Within r2SCAN with HSE06's shift, AlBLiSiOx glass (Al:B:Li:Si = 78:10:7:5) (remark: a learned potential made the glass) is found to have a calculated band gap energy by the Tauc method of 5.842 eV and an index of refraction at 633 nm of 1.637.
Within r2SCAN with HSE06's shift, AlBNaOx glass (Al:B:Na = 77:15:8) (remark: a learned potential made the glass) is found to have a calculated band gap energy by the Tauc method of 5.756 eV and an index of refraction at 633 nm of 1.626.
Within r2SCAN with HSE06's shift, HfZrSiOx glass (Hf:Zr:Si = 49:35:16) (remark: a learned potential made the glass) is found to have a calculated band gap energy by the Tauc method of 5.330 eV and an index of refraction at 633 nm of 2.046.
Within r2SCAN with HSE06's shift, Ta₀.₇₄Si₀.₁₈Ge₀.₀₈Ox glass (remark: a learned potential made the glass) is found to have a calculated band gap energy by the Tauc method of 4.815 eV and an index of refraction at 633 nm of 1.948.
Within r2SCAN with HSE06's shift, Si–Sb–Te–S glass (23 at.% Si, 5 at.% Sb, 10 at.% Te and 62 at.% S) (remark: a learned potential made the glass; this method failed a lab check: Tauc gap, between like materials) is found to have a calculated band gap energy by the Tauc method of 1.723 eV.
Within r2SCAN with HSE06's shift, amorphous Si58Sr23B19 oxide (remark: a learned potential made the glass) is found to have a calculated band gap energy by the Tauc method of 6.586 eV and an index of refraction at 633 nm of 1.548.
Within r2SCAN with HSE06's shift, As–Se–S glass (33 at.% As, 43 at.% Se and 24 at.% S) (remark: a learned potential made the glass; this method failed a lab check: Tauc gap, between like materials) is found to have a calculated band gap energy by the Tauc method of 1.771 eV.
Within r2SCAN with HSE06's shift, Hf₀.₅₅Al₀.₂₇Si₀.₁₈Ox glass (remark: a learned potential made the glass) is found to have a calculated band gap energy by the Tauc method of 5.767 eV and an index of refraction at 633 nm of 1.890.